Simulation summary

crystal & space group & system & method & result \\
\hline
AuAlTeSe & P4mm, tetragonal & at p = 8 GPa & rVV10 & density of states within about 0.2 eV of the Fermi level 0.230 states/eV per atom \\
Mg3Y3Hg3TlIn2 & Imm2 & +0.75% shear strain between [010] and [001] & GGA-PBEsol & density of states within about 0.4 eV of the Fermi level 0.328 states/eV per atom; energy relative to the unstrained cell 0.101 meV/atom; shear stress 0.195 GPa \\
HfRhPb & Pnma, orthorhombic & [100] axis strained uniaxially by -0.75% & r2SCAN meta-GGA & longest distance from Hf to its first shell of neighbours 3.528 Å; mean transverse strain 0.207 % \\
C$_2$H$_6$I$_5$SeTa & Cmc2$_1$, orthorhombic & - & rVV10 & formation energy -0.4 eV/atom \\
SbNS2F6 & C2/m & at 2 GPa & B3LYP & calculated smallest direct gap 3.865 eV \\
Ba$_4$SbTe$_2$I & I4/mmm, tetragonal & - & HSE06 hybrid DFT & formation energy -1.8 eV/atom \\
Mn$_4$CoPd$_{15}$ & P4/mmm, tetragonal & with the lattice vectors of Mn$_4$CoNi$_{15}$ & SOGGA & magnetic moment 0.9 μB/atom \\
Mg$_2$Cd$_3$ZnO$_6$ & P2/m, monoclinic & ε = -1.5% along [010], all other strain components zero & r2SCAN meta-GGA & mean distance to the nearest neighbour 2.097 Å \\
Nb$_7$Ni & R$\bar{3}$m, rhombohedral & [11$\bar{2}$0] axis strained uniaxially by +0.5% & PET-OMat-S (machine-learned potential) & energy relative to the unstrained cell 0.111 meV/atom; uniaxial stress, positive in tension 0.401 GPa \\
BaAu$_3$Ni$_2$ & P6/mmm, hexagonal & - & r2SCAN meta-GGA & density of states within about 0.2 eV of the Fermi level 0.584 states/eV per atom; shear modulus (Hill average) 40.38 GPa; Young's modulus (Hill average) 107.7 GPa; elastic constant C11 139.1 GPa; elastic constant C12 77.95 GPa; elastic constant C13 91.58 GPa \\
Si$_4$CSn$_3$ & R3m, rhombohedral & - & r2SCAN meta-GGA & calculated band gap 0.0 eV \\
Fe$_4$Co$_3$MnB$_4$ & Amm2, orthorhombic & - & PET-OMat-S (machine-learned potential) & shear modulus (Hill average) 118.9 GPa; Young's modulus (Hill average) 304.6 GPa; Poisson's ratio (Hill average) 0.281; longitudinal speed of sound in a polycrystal 7.127 km/s; transverse speed of sound in a polycrystal 3.933 km/s; elastic Debye temperature 627.9 K \\
VRu$_8$ & I4/mmm, tetragonal & - & r2SCAN-L & calculated band gap 0.0 eV \\
C$_{12}$H$_8$N$_4$O$_2$ & C2/m, monoclinic & - & HISS & calculated smallest direct gap 2.594 eV \\
PdNiGe$_2$ & P2$_1$/m, monoclinic & at p = 6 GPa & HSE06 hybrid DFT & volume 14 Å³/atom \\
Ir2CoZn & C2/m & spins parallel & GGA-PBEsol & magnetic moment 0.4 μB/atom \\